## CuInMgTe$_{3}$ [Cm]
HSE results
largest principal value of the lattice thermal conductivity tensor at 300 K (HSE06, phonon BTE): 6.98 W/m·K
relative increase in HSE06 κ$_{ph}$ at T = 300 K with all elements monoisotopic: 1.53 %

## B-niobia, temperature: 300
HSE results
largest principal value of the lattice thermal conductivity tensor at 300 K (HSE06, phonon BTE): 7.95 W/m·K
mean lattice contribution to the thermal conductivity at 300 K with all elements monoisotopic (Boltzmann equation, HSE06): 6.81 W/m·K
relative weight of the four-phonon channel in the scattering of phonons that carry heat, from HSE06-based Boltzmann transport at 300 K: 5.0 %
phonon mean free path at 50% cumulative lattice thermal conductivity at 300 K (BTE, HSE06): 28.1 nm
BTE-calculated a-axis lattice thermal conductivity κ$_{L}$ at T = 300 K at the HSE06 level: 6.74 W/m·K
lattice thermal conductivity along the b axis at 300 K from the Boltzmann transport equation with HSE06: 6.95 W/m·K
experimental value: Nb2O5 (amorphous): thermal conductivity = 1.1 W/(m K) (film, 298 K, after heating to 500 C, picosecond thermoreflectance)